At the r²SCAN+rVV10 level, the reaction PC4H11O3* → PC4H10O2* + HO* at a full inhibitor layer of butylphosphonic acid (bound by BuPO3H2 → PC4H10O3* + ½ H2; 5.4 per nm²) on bare W(110) (1.48 nm² cell) (remark: an unconfirmed saddle; other bonds change too) shows a Bader charge of the reacting W atom at the transition state of 0.34 e, a Bader charge of the reacting P atom at the transition state of 2.27 e and a Bader charge of the reacting O atom at the transition state of -1.19 e.
According to r²SCAN+rVV10, the reaction SiMe3(NMe2) → SiMe3* + NMe2* (SiMe3(NMe2) = (dimethylamino)trimethylsilane) on amorphous WO3 with 4.1 OH per nm² (a model of tungsten's native oxide) (1.46 nm² cell) (remark: one patch of a glass that a learned potential made) has a Bader charge of the reacting W atom at the transition state of 3.01 e, a Bader charge of the reacting O atom at the transition state of -1.21 e, a Bader charge of the reacting Si atom at the transition state of 2.97 e and a Bader charge of the reacting N atom at the transition state of -1.21 e.
At the r²SCAN+rVV10 level, the reaction WCl4* + H2 → WHCl3* + HCl on amorphous Al2O3 with 7.2 OH per nm², carrying the product of O-H* + WCl5 → O-WCl4* + HCl (1.11 nm² cell) (remark: one patch of a glass that a learned potential made; the precursor's own reaction is doubtful; the slab has a lower form) shows a Bader charge of the reacting W atom at the transition state of 2.34 e and a Bader charge of the reacting Cl atom at the transition state of -0.58 e.
At the r²SCAN+rVV10 level, the etch step CH3F(g) → CH2 (on 3 W) + F (on 1 W) + H (on 3 W) (CH3F breaking its C-F bond) on bare WC(0001), ending in W (0.88 nm² cell) (remark: the saddle may be that of another motion) shows a Bader charge of the reacting W atom at the transition state of 0.93 e, a Bader charge of the reacting C atom at the transition state of 0.21 e and a Bader charge of the reacting F atom at the transition state of -0.69 e.